Calculated properties

Cs2CrO4 in P-3m1 | r2SCAN+U | ρ 4.08 g/cm^3; vs expt.: Cs2CrO4 (Pnma): density = 4.23 g/cm³ (298 K)
Ba<sub>20</sub>O<sub>19</sub>(O<sub>2</sub>) in I4/m | r2SCAN | bulk modulus 75 GPa
Be<sub>4</sub>CrN<sub>4</sub> in P6<sub>3</sub>mc | r2SCAN | largest site-resolved magnetic moment 0.98 μ_B | volume magnetization μ<sub>0M</sub> 0.00 T | lowest energy among non-FM spin configurations, referenced to FM -47 meV per magnetic atom
Na<sub>2</sub>Ba<sub>4</sub>Ca<sub>3</sub>MgB<sub>6</sub>N<sub>12</sub> in Cm | r2SCAN | calculated electronic band gap 2.85 eV